{"formula": "ZrCl4 adsorbed on bare NiAl(110)", "case": "coverage 1.08 per nm², intact", "xc": "vdW-DF2", "min. d(Zr–Ni), adsorbate Zr to surface Ni [Å]": 2.56}
{"formula": "ZrCl4 adsorbed on bare Ni(111)", "case": "coverage 1.20 per nm², intact", "xc": "vdW-DF2", "min. d(Zr–Ni), adsorbate Zr to surface Ni [Å]": 2.37}